{"formula": "Cd2SSe", "sg": "P-4m2", "case": "Te substituting for Se, 1 in 8", "xc": "r²SCAN+D3(BJ)", "calculated largest spacing between adjacent energy levels near the Fermi level [eV]": 1.157, "calculated electronic gap between occupied and empty levels [eV]": 1.157}
{"formula": "cubic SiC₂N₄", "sg": "Pn3̄m", "xc": "HISS", "calculated largest spacing between adjacent energy levels near the Fermi level [eV]": 5.963, "calculated electronic gap between occupied and empty levels [eV]": 5.963}
{"formula": "orthorhombic Ga₃AlBAs₅", "sg": "Imm2", "case": "substitutional tin on the aluminum site (Sn_Al), on 1 of 5 sublattice sites", "xc": "HSE06", "remark": "doubtful: the k-mesh, or the interpolation on it, may be too coarse", "calculated largest spacing between adjacent energy levels near the Fermi level [eV]": 1.129}
{"formula": "monoclinic Ba₂LaNbO₆", "sg": "C2/m", "case": "substitutional gallium on the niobium site (Ga_Nb), on 1 of 4 sublattice sites", "xc": "r²SCAN+rVV10", "calculated largest spacing between adjacent energy levels near the Fermi level [eV]": 3.121, "calculated electronic gap between occupied and empty levels [eV]": 0.000}